| compound | space group | system | theory | remark | density of electronic states g(E) within roughly 0.2 eV on either side of the Fermi level [states/eV per atom] |
|---|---|---|---|---|---|
| (001) FeB-type titanium monosilicide surface | Pnma | film thickness 9.9 Å | DFT-PBE | - | 0.847 |
| ZrTiAs2Br2 | P2/m | freestanding sheet, 1 monolayer | PBE+D3(BJ) | doubtful: the k-mesh, or the interpolation on it, may be too coarse | 0.316 |